[LDA] WHfTe3S [Cm] (remark: doubtful: it includes the strain energy of another functional's geometry): energy of formation = -0.50 eV/atom
[r²SCAN] YZr4O9 [P1]: lattice constant a = 5.196 Å, lattice constant b = 6.048 Å, lattice constant c = 6.313 Å
[rev-vdW-DF2] WVS4 [Cm], 2D sheet, 1 layer: cleavage energy = 0.43 J/m2
[TASK] KCuTe, (11-20) slab, about 11 Å thick (on the ordered crystal's own axes): ionization energy = 3.68 eV